## T-phase (P42/nmc) ZrO₂ (110) film with 4 layers of metal ions and vacuum on both sides, lattice allowed to relax in the film plane, symmetry kept fixed, areas evaluated as cut, nothing adsorbed, axes of the 3.6 × 3.6 × 5.2 Å cell
one-shot HSE06 on r2SCAN+rVV10 orbitals and geometries results
remark: not checked against measurements
relative energy of the parent bulk polymorph, referenced to bulk monoclinic P21/c: 96.6 meV per cation

## T-phase (P42/nmc) Hf₀.₅Zr₀.₅O₂ (101) film with 5 layers of metal ions and vacuum on both sides, hkl relative to a 3.6 Å × 3.6 Å × 5.2 Å cell, alternating Hf and Zr cation planes, each surface covered with 2 H₂O per 45 Å² cell
r2SCAN+rVV10 results
remark: not checked against measurements
relative energy of the parent bulk polymorph, referenced to bulk monoclinic P21/c: 94.9 meV per cation

## slab model of the orthorhombic Pca21 HfO₂ (111) surface (free-standing, 2 cation layers), polar c axis, in-plane lattice parameters relaxed, as-cut surface areas, clean surfaces, faces labeled by the as-cut polarization
one-shot HSE06 on r2SCAN+rVV10 orbitals and geometries results
remark: not checked against measurements
relative energy of the parent bulk polymorph, referenced to bulk monoclinic P21/c: 71.9 meV per cation